First-principles data

Si(100)-(2×1), with one H on each dimer atom, etch step (*O)(*Si)(*SiH)SiF + HF(g) + H2O(g) → (*O)(*Si)SiF2 + *SiH2 + H2O(g) (HF breaking the Si-Si dimer bond, with H2O as the proton's relay; O inserted in one of its back bonds), 1.18 nm² cell | transition-state theory on r2SCAN+rVV10 (remark: this method missed its lab check on barriers) | log10 of the rate constant of crossing the barrier in s⁻¹ (from the adsorbed state, 25 °C) -6.0 | log10 of the rate constant of crossing the barrier in s⁻¹ (from the adsorbed state, 250 °C) 1.2 | log10 of the rate constant of crossing the barrier in s⁻¹ (from the adsorbed state, 600 °C) 5.0
α-cristobalite SiO2(101) with 4.9 single silanols per nm², reaction O-Sn(NMe2)3* + H2O → O-Sn(NMe2)2(OH)* + HNMe2 (co-reactant's ligand exchange; following O-H* + Sn(NMe2)4 → O-Sn(NMe2)3* + HNMe2; the grafted Sn is bonded to one O of the surface), 1.63 nm² cell | transition-state theory on RPBE//r2SCAN+rVV10 (remark: r2SCAN+rVV10 missed its lab check on barriers; a barrierless path may exist; a lower path may exist; the products lie above the transition state) | log10 of the rate constant of crossing the barrier in s⁻¹ (from the adsorbed state, 400 °C) 8.7
(110) surface of molybdenum carrying 0.9 Cl per nm² on the terrace, etch step *MoO2Cl + *Cl → MoO2Cl2(g) (the Mo is an adatom, and takes Cl from the terrace), 1.12 nm² supercell | transition-state theory on RPBE//r2SCAN+rVV10 (remark: not checked against measurements; a higher saddle may lie on the way; the products lie above the transition state) | log10 of the rate constant of crossing the barrier in s⁻¹ (25 °C) 0.2 | log10 of the rate constant of crossing the barrier in s⁻¹ (250 °C) 5.7 | log10 of the rate constant of crossing the barrier in s⁻¹ (600 °C) 8.6
bare Ir(111), reaction Cl* + SiMe3* → SiMe3Cl (ligand's removal by a reducing agent's fragment; following SiMe3Cl → SiMe3* + Cl*; the grafted Si is bonded to one Ir of the surface), 1.02 nm² cell | transition-state theory on RPBE//r2SCAN+rVV10 (remark: not checked against measurements) | log10 of the rate constant of crossing the barrier in s⁻¹ (100 °C) -3.0 | log10 of the rate constant of crossing the barrier in s⁻¹ (200 °C) 0.3 | log10 of the rate constant of crossing the barrier in s⁻¹ (300 °C) 2.5 | log10 of the rate constant of crossing the barrier in s⁻¹ (400 °C) 4.0
amorphous Si3N4 surface bearing 4.3 fluorine atoms and 4.3 NH groups per square nanometer, etch step (*N)2SiF2 + HF(g) + NH3(g) → (*N)SiF3 + *NH + NH3(g) (HF breaking the Si-N back bond, with NH3 as the proton's relay; once the site has reacted with 1 HF), Si site with initial bond lengths Si-F 1.58, 1.58 Å and Si-N 1.72, 1.74 Å, breaking the 1.72 Å bond, 1.16 nm² cell | transition-state theory on RPBE//r2SCAN+rVV10 (remark: r2SCAN+rVV10 missed its lab check on barriers; a higher saddle may lie on the way; a lower adsorbed state, with the proton already passed, may exist; its edge-sharing tetrahedra may be unusually reactive; one patch of a glass that a learned potential made; one site of one small amorphous model; the surface is metastable, as it has a lower form) | log10 of the rate constant of crossing the barrier in s⁻¹ (from the adsorbed state, 25 °C) -3.4 | log10 of the rate constant of crossing the barrier in s⁻¹ (from the adsorbed state, 250 °C) 3.2 | log10 of the rate constant of crossing the barrier in s⁻¹ (from the adsorbed state, 600 °C) 6.8
otherwise H-covered Ge(110), reaction Si2H5* → SiH* + SiH4(g) (elimination from an adsorbed fragment; the group's SiH3 leaves with one of its own H atoms) at two bonded surface atoms (Ge-Si2H5 and Ge-H), 1.36 nm² cell | transition-state theory on rev-vdW-DF2//r2SCAN+rVV10 (remark: not checked against measurements; the products lie above the transition state) | log10 of the rate constant of crossing the barrier in s⁻¹ (300 °C) -0.2 | log10 of the rate constant of crossing the barrier in s⁻¹ (400 °C) 1.8 | log10 of the rate constant of crossing the barrier in s⁻¹ (500 °C) 3.3
(0001) surface of rhenium carrying 1.0 O per nm² on the terrace, etch step *ReO2 + *O → ReO3(g) (the Re is an adatom, and takes O from the terrace), 1.05 nm² supercell | transition-state theory on rev-vdW-DF2//r2SCAN+rVV10 (remark: not checked against measurements; a higher saddle may lie on the way; the products lie above the transition state) | log10 of the rate constant of crossing the barrier in s⁻¹ (25 °C) -7.1 | log10 of the rate constant of crossing the barrier in s⁻¹ (250 °C) 1.6 | log10 of the rate constant of crossing the barrier in s⁻¹ (600 °C) 6.2
otherwise bare GaN(10-10), reaction SiH3* + H* → SiH2* + H2(g) (elimination from an adsorbed fragment; the group's H leaves with the other site's H) at two bonded surface atoms (Ga-H and N-SiH3), 1.32 nm² supercell | transition-state theory on rev-vdW-DF2//r2SCAN+rVV10 (remark: not checked against measurements; the products lie above the transition state) | log10 of the rate constant of crossing the barrier in s⁻¹ (700 °C) 3.6 | log10 of the rate constant of crossing the barrier in s⁻¹ (900 °C) 5.3 | log10 of the rate constant of crossing the barrier in s⁻¹ (1100 °C) 6.6
amorphous InGaZnO4 with 6.9 OH per nm², reaction O-H* + O-AlMeCl* → (O)2AlCl* + CH4 (later ligand exchange; following O-H* + AlMe2Cl → O-AlMeCl* + CH4; the grafted Al is bonded to one O and one OH of the surface), 1.16 nm² cell | transition-state theory on ωB97M-V//r2SCAN+rVV10 (remark: r2SCAN+rVV10 missed its lab check on barriers; one patch of a glass that a learned potential made) | log10 of the rate constant of crossing the barrier in s⁻¹ (100 °C) -4.8 | log10 of the rate constant of crossing the barrier in s⁻¹ (200 °C) -1.0 | log10 of the rate constant of crossing the barrier in s⁻¹ (300 °C) 1.6 | log10 of the rate constant of crossing the barrier in s⁻¹ (400 °C) 3.4
otherwise uncovered Si(001)-2×1 surface, one C atom buried just below the reacting site, reaction SiH2Cl* → SiHCl* + H* (decomposition of an adsorbed fragment; the group's H moves to a surface Si atom that is three or more bonds from its site, and its Si atom bonds to a surface Si atom that is two bonds from its site) at the two atoms of one dimer (Si-SiH2Cl and Si-Cl), 2.36 nm² supercell | transition-state theory on RPBE//r2SCAN+rVV10 (remark: r2SCAN+rVV10 missed its lab check on barriers) | log10 of the rate constant of crossing the barrier in s⁻¹ (400 °C) 5.7 | log10 of the rate constant of crossing the barrier in s⁻¹ (600 °C) 7.3 | log10 of the rate constant of crossing the barrier in s⁻¹ (800 °C) 8.3 | log10 of the rate constant of crossing the barrier in s⁻¹ (1000 °C) 9.0
hydrogen-passivated (2×1) reconstruction of the silicon (001) surface, outside the reaction site, reaction SiH2CH3* → SiH* + CH4(g) (elimination from an adsorbed fragment; the group's CH3 leaves with one of its own H atoms) at the two atoms of one dimer (Ge-SiH2CH3 and Ge-H), 2.36 nm² supercell | transition-state theory on HSE06-D3(BJ)//r2SCAN+rVV10 (remark: not checked against measurements) | log10 of the rate constant of crossing the barrier in s⁻¹ (400 °C) -7.7 | log10 of the rate constant of crossing the barrier in s⁻¹ (600 °C) -2.9 | log10 of the rate constant of crossing the barrier in s⁻¹ (800 °C) 0.1 | log10 of the rate constant of crossing the barrier in s⁻¹ (1000 °C) 2.2
hydroxylated α-Al2O3(0001), with 15.3 bridging OH per nm², reaction O-H* + AlH3(NEtMe2) → O-AlH2(NEtMe2)* + H2 (first ligand exchange), 1.37 nm² cell | transition-state theory on rev-vdW-DF2//r2SCAN+rVV10 (remark: r2SCAN+rVV10 missed its lab check on barriers) | log10 of the rate constant of crossing the barrier in s⁻¹ (from the adsorbed state, 100 °C) 5.3 | log10 of the rate constant of crossing the barrier in s⁻¹ (from the adsorbed state, 200 °C) 6.9 | log10 of the rate constant of crossing the barrier in s⁻¹ (from the adsorbed state, 300 °C) 7.9 | log10 of the rate constant of crossing the barrier in s⁻¹ (from the adsorbed state, 400 °C) 8.6
hydroxylated monoclinic HfO2(-111) with 2.3×10¹⁴ cm⁻² terminal and 2.3×10¹⁴ cm⁻² bridging OH groups, reaction O-Hf(NEtMe)3* → O-Hf(NEtMe)(NMeCHMe)* + HNEtMe (hydrogen transfer between ligands; following O-H* + Hf(NEtMe)4 → O-Hf(NEtMe)3* + HNEtMe; the grafted Hf is bonded to two O of the surface), 1.31 nm² supercell | transition-state theory on rev-vdW-DF2//r2SCAN+rVV10 (remark: not checked against measurements; the products lie above the transition state) | log10 of the rate constant of crossing the barrier in s⁻¹ (from the start of the path, 100 °C) -5.5 | log10 of the rate constant of crossing the barrier in s⁻¹ (from the start of the path, 200 °C) -1.6 | log10 of the rate constant of crossing the barrier in s⁻¹ (from the start of the path, 300 °C) 1.0 | log10 of the rate constant of crossing the barrier in s⁻¹ (from the start of the path, 400 °C) 2.8
Si0.75Ge0.25 (001) 2x1, clean, fully strained to Si, in-plane strain −1.0%, reaction PH3(g) → PH2* + H* (dissociative adsorption; PH2 goes to the Si atom and H to the Ge atom) at the two atoms of one dimer (bare Si and bare Ge), 2.36 nm² supercell | transition-state theory on r2SCAN+rVV10 (remark: this method missed its lab check on barriers; one random arrangement of the alloy) | log10 of the rate constant of crossing the barrier in s⁻¹ (from the adsorbed state, 1000 °C) 9.4
monoclinic ZrO2(-111) with a bridging hydroxyl coverage of 4.5 OH/nm², reaction O-H* + O-Zr(C5H5)(NMe2)2* → (O)2Zr(C5H5)(NMe2)* + HNMe2 (later ligand exchange; following O-H* + ZrCp(NMe2)3 → O-Zr(C5H5)(NMe2)2* + HNMe2; the grafted Zr is bonded to two O of the surface), 1.33 nm² supercell | transition-state theory on rev-vdW-DF2//r2SCAN+rVV10 (remark: r2SCAN+rVV10 missed its lab check on barriers; a higher saddle may lie on the way; may be largely strain) | log10 of the rate constant of crossing the barrier in s⁻¹ (100 °C) 5.3 | log10 of the rate constant of crossing the barrier in s⁻¹ (200 °C) 7.0 | log10 of the rate constant of crossing the barrier in s⁻¹ (300 °C) 8.1 | log10 of the rate constant of crossing the barrier in s⁻¹ (400 °C) 8.8
OH-covered bixbyite Y2O3(111), bridging OH site density 3.1 per nm², reaction O-H* + HfCl4 → O-HfCl3* + HCl (first ligand exchange), 1.94 nm² supercell | transition-state theory on rev-vdW-DF2//r2SCAN+rVV10 (remark: r2SCAN+rVV10 missed its lab check on barriers; a barrierless path may exist; a lower path may exist; the products lie above the transition state; the saddle may be that of another motion) | log10 of the rate constant of crossing the barrier in s⁻¹ (from the adsorbed state, 100 °C) -4.6 | log10 of the rate constant of crossing the barrier in s⁻¹ (from the adsorbed state, 200 °C) -0.7 | log10 of the rate constant of crossing the barrier in s⁻¹ (from the adsorbed state, 300 °C) 1.9 | log10 of the rate constant of crossing the barrier in s⁻¹ (from the adsorbed state, 400 °C) 3.7